First-principles data

Crystal & Symmetry & Theory & Remark & Energy relative to the Pnma phase [meV atom⁻¹] \\
\hline
GeS & Fm-3m, no. 225 & MACE-MPA-0 (machine-learned potential) & doubtful: it includes the strain energy of another functional's geometry & 63.30 \\
rock-salt SnS & Fm-3m, no. 225 & r2SCAN & doubtful: it includes the strain energy of another functional's geometry & 89.59 \\